{"compound": "PSN (Pb2ScNbO6)", "space_group": "Amm2", "system": "on the lattice of Pb2InNbO6", "method": "PBEsol", "avg. NN distance rNN [Å]": 2.035, "average distance from the Sc site to its 6 nearest neighbors [Å]": 2.128}